C2H5* decomposition to C2H4* + H* over Co/Si-terminated CoSi(100) with 15.4 atoms/nm² of predeposited silicon (slab cell with a surface area of 1.17 nm²) was studied in harmonic transition-state theory on r2SCAN+rVV10//rev-vdW-DF2 (remark: the same calculation in rev-vdW-DF2 missed its lab check on clean surfaces' barriers; the surface itself rearranges; the layer rearranges into a higher form than its reference, and a lower one may exist; the energy of spin polarization is rev-vdW-DF2's; the slab's lower magnetic state isn't used), where its log10 of the forward rate constant in s⁻¹ (200 °C) equals -5.1, its log10 of the forward rate constant in s⁻¹ (300 °C) equals -2.0, its log10 of the forward rate constant in s⁻¹ (400 °C) equals 0.2 and its log10 of the backward rate constant in s⁻¹ (300 °C, per site at unit coverages) equals -3.6.